First-principles data

crystal, space group, system, functional, work function [eV]
hexagonal Zr₂NiP₂(112̄0) slab, P6₃/mmc, 7.5 Å thin film, r²SCAN+rVV10, 4.0